Formula; Symmetry; Method; Result
YPd2Cu; I4/mmm; r²SCAN; "Im ε_inter at ħω = 0.5 eV 2.5; Im ε_inter at ħω = 0.75 eV 12; Im ε_inter at ħω = 1 eV 19; Im ε_inter at ħω = 1.25 eV 23; Im ε_inter at ħω = 1.5 eV 17; Im ε_inter at ħω = 2 eV 16"
ordered Cs0.5Rb1.5HgSn; Pm; r²SCAN; calculated E_gap 0.45 eV